DFT (LDA) gives tetragonal As2CdPb (P-4m2, No. 115) (remark: without LO-TO splitting) a highest-frequency Γ mode without LO–TO splitting of 207 1/cm.